Crystal	Case	Method	Remark	Result
wurtzite AlN with Sc on 16.7% of the cation sites	(0001) film at +2% biaxial strain, one quasi-random Al40Sc8N48 cell	r²SCAN+rVV10	-	cell volume divided by the number of cation sites 22.33 Å³; ratio of the c to the a lattice parameter 1.511; average internal parameter u 0.3959; mean biaxial stress (tension positive) 7.1 GPa
ZnO in the flat-layer P6_3/mmc-type hexagonal structure (planarity imposed), 33.3% of cation sites occupied by Mg	epitaxially strained to the (0001) plane of the wurtzite phase at +1% biaxial strain, single Zn32Mg16O48 SQS	r²SCAN+rVV10	-	cell volume divided by the number of cation sites 21.35 Å³; ratio of the c to the a lattice parameter 1.409; mean biaxial stress (tension positive) -17.3 GPa
Ca-Ti co-doped wurtzite GaN with 8.33% Ca and 8.33% Ti on the cation sites	stress-free, one Ga40Ca4Ti4N48 SQS, homogeneous ferroelectric reversal along the path through the layered-hexagonal nonpolar reference	r²SCAN+rVV10	-	volume per cation site at the transition state 22.85 Å³; c/a at the transition state 1.366; calculated energy gap (at the transition state) 1.8 eV
Hf0.5Zr0.5O2:Si (Pca2₁, Si on 6.25% of cation sites)	film orientation (001), biaxial strain -3%, one Hf15Zr15Si2O64 SQS, switching path: uniform, via Pbcm, oxygen through the cation planes	r²SCAN+rVV10	-	volume per cation site at the transition state 31.89 Å³; calculated energy gap (at the transition state) 4.3 eV
wurtzite AlN with B on 8.33% of the cation sites	(0001) film at +1% biaxial strain, one quasi-random Al44B4N48 cell, lowest unconstrained path found for polarization reversal in 48 formula units	r²SCAN+rVV10	-	volume per cation site at the transition state 20.49 Å³; c/a at the transition state 1.601; calculated energy gap (at the transition state) 4.4 eV
HfO2 in the polar orthorhombic Pca2_1 phase	epitaxially strained to the (001) plane of the polar phase at +3% biaxial strain, in its own lowest-energy orientation	r²SCAN+rVV10	-	cell volume divided by the number of cation sites 34.32 Å³; mean biaxial stress (tension positive) 9.6 GPa
Pca21-phase Hf0.5Zr0.5O2 with Mo on 12.5% and vacancies on 6.25% of the cation sites, the vacancies compensating the dopant charge	zero stress, single Zr14Hf12Mo4O64 SQS, homogeneous polarization switching via Pbcm, O ions crossing the cation planes	r²SCAN+rVV10	-	volume per cation site at the transition state 32.78 Å³; calculated energy gap (at the transition state) 1.6 eV
Pca2₁ HfO2 with 6.25% Ba on cation sites, compensated by vacancies on 3.12% of O sites	(001) film, biaxial strain ε = 0%, one quasi-random cation arrangement in a Hf30Ba2O62 cell	r²SCAN+rVV10	-	cell volume divided by the number of cation sites 33.76 Å³; average anion off-centering along the polar direction, relative to the fluorite sites 0.294 Å; mean biaxial stress (tension positive) 0.0 GPa
polar orthorhombic (Pca21) ZrO2 with Y on 6.25% of the cation sites and compensating vacancies on 1.56% of the O sites	(111) film at +2% biaxial strain, one quasi-random Zr30Y2O63 cell	r²SCAN+rVV10	-	cell volume divided by the number of cation sites 34.99 Å³; average anion off-centering along the polar direction, relative to the fluorite sites 0.239 Å; mean biaxial stress (tension positive) 5.8 GPa
B-doped wurtzite AlN with B on 16.7% of cation sites	(0001) epitaxial film, biaxial strain of +3%, alloy modelled by one Al40B8N48 SQS, spatially uniform P reversal passing through hexagonal BN-like layers	r²SCAN+rVV10	-	volume per cation site at the transition state 18.92 Å³; c/a at the transition state 1.454; calculated energy gap (at the transition state) 3.6 eV
Pca21-phase ZrO2 with aluminum on 6.25% of its cation sites, 1.56% of its O sites vacant to compensate and a further 3.12% vacant without compensation	zero stress, single Zr30Al2O61 SQS, homogeneous polarization switching via Pbcm, O ions crossing the cation planes	r²SCAN+rVV10	-	volume per cation site at the transition state 32.52 Å³; calculated energy gap (at the transition state) 1.3 eV
In-doped wurtzite AlN with In on 8.33% of cation sites	(0001) film, biaxial strain ε = -3%, one quasi-random cation arrangement in an Al44In4N48 cell	r²SCAN+rVV10	-	cell volume divided by the number of cation sites 20.54 Å³; ratio of the c to the a lattice parameter 1.682; average internal parameter u 0.3728; mean biaxial stress (tension positive) -15.6 GPa
antipolar orthorhombic (Pbca) HfO2 with Ca on 3.12% of cation sites, compensating vacancies on 1.56% and uncompensated vacancies on 1.56% of O sites	fully relaxed Hf31CaO62 supercell, one special quasi-random structure	r²SCAN+rVV10	-	cell volume divided by the number of cation sites 32.97 Å³
antipolar Pbca-HfO2 with 12.5% of the host cations replaced by lutetium and 3.12% of the oxygen sites left vacant to compensate	fully relaxed Hf28Lu4O62 supercell, one special quasi-random structure	r²SCAN+rVV10	-	cell volume divided by the number of cation sites 33.52 Å³
Pca2₁ HfO2 with 6.25% Er on cation sites, compensated by vacancies on 1.56% of O sites	(111) film, biaxial strain ε = 0%, one quasi-random cation arrangement in a Hf30Er2O63 cell	r²SCAN+rVV10	-	cell volume divided by the number of cation sites 33.47 Å³; average anion off-centering along the polar direction, relative to the fluorite sites 0.273 Å; mean biaxial stress (tension positive) 0.2 GPa
layered hexagonal (held flat) Al0.75Sc0.25N with Y on 8.33% of the cation sites	clamped to the wurtzite phase's (0001) plane at -1% biaxial strain, one quasi-random Al32Sc12Y4N48 cell	r²SCAN+rVV10	-	cell volume divided by the number of cation sites 21.16 Å³; ratio of the c to the a lattice parameter 1.422; mean biaxial stress (tension positive) -30.5 GPa
tetragonal (P42/nmc) HfO2 with Mg on 3.12% of the cation sites and compensating vacancies on 1.56% of the O sites	clamped to the polar phase's (001) plane at -1% biaxial strain, in its own lowest orientation, one quasi-random Hf31MgO63 cell	r²SCAN+rVV10	the tetragonal cell is distorted, and is tetragonal only on average	cell volume divided by the number of cation sites 32.80 Å³; mean biaxial stress (tension positive) -3.2 GPa
monoclinic (P21/c) HfO2 with Al on 6.25% of the cation sites and compensating vacancies on 1.56% of the O sites	clamped to the polar phase's (001) plane at +1% biaxial strain, in its own lowest orientation, one quasi-random Hf30Al2O63 cell	r²SCAN+rVV10	-	cell volume divided by the number of cation sites 33.73 Å³; mean biaxial stress (tension positive) -3.7 GPa
cation-codoped polar orthorhombic Hf0.5Zr0.5O2 containing Ga (3.12% of cation sites) and Ta (3.12% of cation sites)	zero stress, single Hf15Zr15GaTaO64 SQS, homogeneous polarization switching via Pbcm, O ions crossing the cation planes	r²SCAN+rVV10	-	volume per cation site at the transition state 32.46 Å³; calculated energy gap (at the transition state) 4.3 eV
charge-compensated Al/Y co-doped polar orthorhombic Hf0.5Zr0.5O2 (Pca2_1) with Al on 6.25% and Y on 6.25% of cation sites and vacancies on 3.12% of O sites	fully relaxed Hf14Zr14Al2Y2O62 supercell, one special quasi-random structure	r²SCAN+rVV10	-	cell volume divided by the number of cation sites 33.44 Å³; average anion off-centering along the polar direction, relative to the fluorite sites 0.235 Å
polar orthorhombic (Pca21) ZrO2 with Sc on 6.25% of the cation sites and V on 6.25% of the cation sites	stress-free, one quasi-random Zr28Sc2V2O64 cell	r²SCAN+rVV10	-	cell volume divided by the number of cation sites 33.86 Å³; average anion off-centering along the polar direction, relative to the fluorite sites 0.225 Å
Si-doped t-ZrO2 (P42/nmc, 6.25% Si on cation sites)	+2% biaxial strain relative to the polar phase's (111) plane, lowest-energy orientation for this phase, one Zr30Si2O64 SQS cell	r²SCAN+rVV10	the tetragonal cell is distorted, and is tetragonal only on average	cell volume divided by the number of cation sites 34.07 Å³; mean biaxial stress (tension positive) 2.7 GPa
wurtzite Al0.83Sc0.17N with Y on 8.33% of the cation sites	stress-free, one quasi-random Al36Sc8Y4N48 cell, lowest unconstrained path found for polarization reversal in 48 formula units	r²SCAN+rVV10	-	volume per cation site at the transition state 23.30 Å³; c/a at the transition state 1.556; calculated energy gap (at the transition state) 3.3 eV
Lu-doped wurtzite GaN with Lu on 16.7% of cation sites	(0001) film, biaxial strain ε = +2%, one quasi-random cation arrangement in a Ga40Lu8N48 cell	r²SCAN+rVV10	-	cell volume divided by the number of cation sites 24.72 Å³; ratio of the c to the a lattice parameter 1.545; average internal parameter u 0.3883; mean biaxial stress (tension positive) 6.5 GPa
antipolar orthorhombic (Pbca) ZrO2 with Sn on 18.8% of the cation sites	stress-free, one quasi-random Zr26Sn6O64 cell	r²SCAN+rVV10	-	cell volume divided by the number of cation sites 33.46 Å³
wurtzite GaN with La on 33.3% of the cation sites	(0001) film at -3% biaxial strain, one quasi-random Ga32La16N48 cell	r²SCAN+rVV10	-	cell volume divided by the number of cation sites 27.52 Å³; ratio of the c to the a lattice parameter 1.724; average internal parameter u 0.3707; mean biaxial stress (tension positive) -5.0 GPa
rock-salt Al0.83Sc0.17N doped with 16.7 at.% Ga (cation basis)	fully relaxed Al32Sc8Ga8N48 supercell, one special quasi-random structure	r²SCAN+rVV10	-	cell volume divided by the number of cation sites 17.94 Å³
rock-salt AlN doped with 16.7 at.% Y (cation basis)	fully relaxed Al40Y8N48 supercell, one special quasi-random structure	r²SCAN+rVV10	-	cell volume divided by the number of cation sites 18.90 Å³
zinc-blende-type ZnO alloyed with Be at a cation fraction of 41.7%	fully relaxed Zn28Be20O48 supercell, one special quasi-random structure	r²SCAN+rVV10	-	cell volume divided by the number of cation sites 18.79 Å³
Hf/C co-substituted wurtzite AlN (8.33% of cation sites Hf, 8.33% of anion sites C)	stress-free, one Al44Hf4C4N44 SQS, most favourable unconstrained ferroelectric reversal path identified in a cell of 48 f.u.	r²SCAN+rVV10	-	volume per cation site at the transition state 21.93 Å³; c/a at the transition state 1.572; calculated energy gap (at the transition state) 3.5 eV
Sc-doped wurtzite AlN with Sc on 8.33% of cation sites	(0001) film, in-plane biaxial strain +1%, a single quasi-random Al44Sc4N48 configuration, best (lowest) unconstrained path found for reversing P in 48 f.u.	r²SCAN+rVV10	-	volume per cation site at the transition state 21.86 Å³; c/a at the transition state 1.580; calculated energy gap (at the transition state) 4.1 eV
monoclinic (P21/c) ZrO2 with Ca on 3.12% of the cation sites and compensating vacancies on 1.56% of the O sites	clamped to the polar phase's (111) plane at +1% biaxial strain, in its own lowest orientation, one quasi-random Zr31CaO63 cell	r²SCAN+rVV10	-	cell volume divided by the number of cation sites 33.68 Å³; mean biaxial stress (tension positive) -4.5 GPa